Calculated properties

Crystal	Space group	Case	Method	Surface energy [J/m²]
full-Heusler SnNi2Lu	-	(331) facet, no spin	r2SCAN	1.44
cubic Pt4RaCs	F-43m	(111) facet	r2SCAN+rVV10	0.90
trigonal In3Pd4Cs2	P-3m1	(0001) facet	r2SCAN+rVV10	0.11
tetragonal Co2CeSi2	I4/mmm	(001) facet	r2SCAN	1.61